DFT results

Compound & Symmetry & Theory & Lowest optical phonon at the zone centre (negative if imaginary) [cm⁻¹] \\
\hline
Br4 Cu1 Na2 & Cmmm, no. 65 & PET-OMat-S (machine-learned potential) & -96.09 \\